SiSn (F4̄3m, cubic) | PBE0 | calculated E_gap 1.7 eV